Calculated properties

RuCdRbBr6 (C2, no. 5) by r2SCAN+rVV10 shifted to the HSE06 gap -> refractive index at 589 nm (perpendicular to the bc plane) 1.94, refractive index at 589 nm (along c) 2.25, refractive index at 589 nm (along b) 2.46
CuFr2BrCl6 (I4/mmm, no. 139) by r2SCAN+rVV10 shifted to the HSE06 gap -> refractive index at 589 nm (across c) 0.88, refractive index at 589 nm (along c) 2.39
Ca2Fr3I2Cl5 (I4/mmm, no. 139) by r2SCAN shifted to the HSE06 gap with spin–orbit coupling -> refractive index at 589 nm (across c) 1.78, refractive index at 589 nm (along c) 1.80
KC2N2I (C2/m) by r2SCAN+rVV10 shifted to the HSE06 gap -> refractive index at 589 nm (along b) 1.54, refractive index at 589 nm (at 28° from a) 1.54, refractive index at 589 nm (at 23° from c) 2.14
OsGdLi4O6 (C2, no. 5) by r2SCAN shifted to the HSE06 gap -> refractive index at 589 nm (perpendicular to the ab plane) 2.07, refractive index at 589 nm (along a) 2.13, refractive index at 589 nm (along b) 2.15
C6H4F2O (P212121) by r2SCAN+rVV10 shifted to the HSE06 gap -> refractive index at 589 nm (along a) 1.73, refractive index at 589 nm (along b) 1.85, refractive index at 589 nm (along c) 1.66
Fe3(PO4)2(OH)3 (Pbcn) by r2SCAN+U shifted to the HSE06 gap -> refractive index at 589 nm (along a) 1.98, refractive index at 589 nm (along b) 1.91, refractive index at 589 nm (along c) 1.89
(NH4)2V3O8 (P4bm) by r2SCAN+U+rVV10 shifted to the HSE06 gap -> refractive index at 589 nm (across c) 1.99, refractive index at 589 nm (along c) 1.95
VTaBa2O6 (I4/mmm, no. 139) by r2SCAN+U shifted to the HSE06 gap -> refractive index at 589 nm (across c) 2.23, refractive index at 589 nm (along c) 2.20
InCdTl2Cl5 (Immm, no. 71) by r2SCAN+rVV10 shifted to the HSE06 gap -> refractive index at 589 nm (along a) 2.05, refractive index at 589 nm (along b) 2.04, refractive index at 589 nm (along c) 2.09
C12H17NO5S (P-1) by r2SCAN+rVV10 shifted to the HSE06 gap -> refractive index at 589 nm (at 36° from a) 1.57, refractive index at 589 nm (at 38° from c) 1.76, refractive index at 589 nm (at 52° from b) 1.81
CeTl4S4 (C2/m, no. 12) by r2SCAN+rVV10 shifted to the HSE06 gap -> refractive index at 589 nm (along b) 3.24, refractive index at 589 nm (nearly perpendicular to the ab plane) 3.29, refractive index at 589 nm (at 10° from a) 3.33